Simulation summary

The etch step (*O)SiF3 + Cl2(g) → *OCl + SiClF3(g) (Cl2 breaking the last Si-O back bond; once the site has reacted with 1 HF) on amorphous SiO2 with 4.1 OH per nm² (at the Si that starts bonded to F at 1.56, F at 1.57, F at 1.58 and O at 1.59 Å, whose 1.59 Å bond breaks, 1.45 nm² cell) was studied in r²SCAN+rVV10 (remark: one patch of a glass that a learned potential made; one site of one small amorphous model; the surface is metastable, as it has a lower form; so low a frequency is only rough), where its lower bound on the magnitude of the TS imaginary frequency equals 144 cm^-1.